Computed values

GGA-PBE predicts that a (001) slab of AuCuSn2 (#58) (8.7 Å slab) has a mean distance to the nearest neighbour of 2.710 Å, a distance between the film's outermost nuclei of 6.661 Å and a shortest distance between two atoms of 2.665 Å.
HSE06@PBE predicts that a (010) slab of Cs2HfS3 (#11) (3.9 Å slab) has an electron affinity of 1.6 eV.
r²SCAN predicts that LuNbO4 (#65) has a lattice constant a of 6.844 Å, a lattice constant b of 7.024 Å, a lattice constant c of 3.203 Å, a density of 7.158 g/cm³, a mean distance to the nearest neighbour of 2.016 Å and a mean distance from Nb to its 6 nearest neighbours of 2.010 Å.
HSE06 gives a (001) thin film of PbSe (approx. thickness 9 Å, Ba instead of the outermost Pb) an electron affinity of 2.2 eV.
GGA-PBE predicts that a neutral S-on-Os antisite in pyrite-type OsS2 (Pa-3) (24-atom cell, S-rich) has a formation energy of 3.3 eV.
AM05 predicts that O substituting for N (site 3 of 3) in ordered Hf0.25Zr0.75N (#47) (1 out of 16) (remark: doubtful: it includes the strain energy of another functional's geometry) has a substitution energy of -1.1 eV.
GGA-PBE gives a neutral Mo-on-Re antisite in Re2MoO9 (Cmmm) (24-atom cell) (remark: doubtful) a density of states within about 0.4 eV of the Fermi level of 0.220 states/eV per atom.
r²SCAN predicts that the (110) surface of zinc-blende GaAs (F-43m) (4.1 Å film) has an ionization potential of 5.5 eV. In the lab, it shows an ionisation energy of 5.5 eV (zinc blende, single crystal, (110) face, cleaved in UHV).
PET-OMat-S (machine-learned potential) gives a (110) slab of CoNi (#123) (5.2 Å slab) a surface energy of 2.5 J/m2.
r²SCAN gives Ca3La3Pb2 (#166) a bulk modulus of 34 GPa.
PW91 gives a neutral H interstitial in spinel CdIn2O4 (supercell size: 28 atoms, reference: pure elements) (remark: doubtful: it includes the strain energy of another functional's geometry) a formation energy of 0.5 eV.
r²SCAN gives Sr2ZrSnO6 (#87) a formation energy of -3.1 eV/atom.
GGA-PBEsol gives a neutral vacant O site in t-ZrO2 (Zr-rich environment, 24 atoms per supercell) a formation energy of 0.7 eV.
r²SCAN predicts that the (10-10) surface of RhB (P63/mmc) (5.8 Å film) (remark: doubtful) has a density of states within about 0.2 eV of the Fermi level of 0.213 states/eV per atom.
r²SCAN predicts that a (001) slab of NaMgF3 (#62) (10.7 Å slab) has an ionization potential of 8.4 eV.
LDA (VWN) predicts that an ultrathin sheet of ZrPtS2Se2 (#6) (2-layer stack) has a calculated band gap of 0.4 eV.